{"compound": "CuAgLa2Si2", "space_group": "P-6m2, #187", "system": "uniaxial strain ε = +1.6% along [0001]", "method": "GGA-PBEsol", "electronic density of states near the Fermi level (within about 0.2 eV) [states/eV per atom]": 0.691, "strain energy [meV per atom]": 1.450, "uniaxial normal stress (compression negative) [GPa]": 1.307}
{"compound": "VSi", "space_group": "Cmmm, #65", "system": "lattice parameters set to TiSi values", "method": "GGA-PBE", "electronic density of states near the Fermi level (within about 0.2 eV) [states/eV per atom]": 1.006}
{"compound": "PtMg2Li", "space_group": "Fm-3m, #225", "system": "(111) plane strained biaxially by -1%", "method": "LDA", "electronic density of states near the Fermi level (within about 0.2 eV) [states/eV per atom]": 0.346, "average Fermi velocity [10⁵ m/s]": 8.460, "strain energy [meV per atom]": 2.075, "average in-plane stress (σ_xx + σ_yy)/2 (tensile > 0) [GPa]": -1.902}
{"compound": "Rh2LaAs2", "space_group": "P4/nmm, #129", "system": "(001) plane strained biaxially by +1.5%", "method": "LDA", "electronic density of states near the Fermi level (within about 0.2 eV) [states/eV per atom]": 0.765}
{"compound": "PbGeO2Te", "space_group": "I4mm", "system": "on the lattice of PbSnO2Te", "method": "rev-vdW-DF2", "electronic density of states near the Fermi level (within about 0.2 eV) [states/eV per atom]": 0.553}
{"compound": "TaMoSe4", "system": "2D slab, lattice parameters set to HfTaSe4 values", "method": "GGA-PBE", "electronic density of states near the Fermi level (within about 0.2 eV) [states/eV per atom]": 0.636}
{"compound": "NiFeMn2", "space_group": "P4/mmm, #123", "method": "GGA-PBE", "electronic density of states near the Fermi level (within about 0.2 eV) [states/eV per atom]": 0.930, "near-E_F spin polarization [%]": 35.69, "maximum site-projected spin moment [Bohr magnetons]": 3.405}
{"compound": "TiMnPSb", "space_group": "P3m1, #156", "system": "pressure: 2 GPa", "method": "GGA-PBEsol", "electronic density of states near the Fermi level (within about 0.2 eV) [states/eV per atom]": 0.659, "average Fermi velocity [10⁵ m/s]": 2.551, "near-E_F spin polarization [%]": -36.37, "maximum site-projected spin moment [Bohr magnetons]": 2.427}